{"formula": "Y₂PtAu", "sg": "P2₁/m, monoclinic", "xc": "r²SCAN", "volume-normalized absorption cross section of a small nanosphere in water (400–700 nm) [μm²/μm³]": 25, "volume-normalized absorption cross section of a small nanosphere in water (700–1350 nm) [μm²/μm³]": 5.8}
{"formula": "Pd₅In₂", "sg": "Pnma, orthorhombic", "xc": "r²SCAN", "mean Bader effective charge Q_B of Pd [e]": -0.32, "mean Bader effective charge Q_B of In [e]": 0.80}
{"formula": "La3Cu2Zn2P4", "sg": "P-3m1", "xc": "r²SCAN", "La 5d PDOS per atom integrated over occupied states": 2.3, "centroid of the occupied La 5d PDOS (E_F = 0) [eV]": -2.68, "La 4f PDOS per atom integrated over occupied states": 0.2, "centroid of the occupied La 4f PDOS (E_F = 0) [eV]": -2.52, "Cu 3d PDOS per atom integrated over occupied states": 9.7, "centroid of the occupied Cu 3d PDOS (E_F = 0) [eV]": -3.72}
{"formula": "CaPuO₂Br", "sg": "P2₁/m, monoclinic", "xc": "r2SCAN+U", "energy above hull (E_hull) [meV atom⁻¹]": 21, "density [g/cm3]": 6.10}
{"formula": "SrSO₄", "sg": "P6₄22, hexagonal", "xc": "HSE", "computed E_g [eV]": 7.3}
{"formula": "C₁₅H₁₃BrO₃S", "sg": "P2₁, monoclinic", "xc": "r2SCAN+rVV10", "formation energy from the elements [eV atom⁻¹]": -0.1}
{"formula": "UPt", "sg": "Cmcm, orthorhombic", "xc": "r²SCAN", "unscreened plasma frequency [eV]": 3.25, "r.m.s. Fermi speed [×10⁵ m/s]": 2.91, "ρλ [×10⁻¹⁶ Ω m²]": 15.1, "minimum plasma energy ħω_p [eV]": 2.38, "ħω_p (max) [eV]": 3.91, "ρ × λ (best axis) [×10⁻¹⁶ Ω m²]": 10.7}
{"formula": "Fe₃PtSb₈", "sg": "P2/m, monoclinic", "xc": "r²SCAN", "average Bader volume per Fe atom [Å³]": 13.4, "average Bader volume per Pt atom [Å³]": 22.1, "average Bader volume per Sb atom [Å³]": 24.8}